First-principles data

Q: What does DFT (r2SCAN) give for diffusion of the pair of substitutional Cu and a vacancy on Al sites along the coincidence interface of Al3Sc(111) with Ti-terminated TiN(111) (1:4 surface unit cells, twist angle 0°, in-plane strain in TiN of -3.4% and -3.4%) (remark: this method missed its lab check; an idealized interface)?
A: The segregation energy from the same defect in bulk Al3Sc (negative if bound) is 0.44 eV.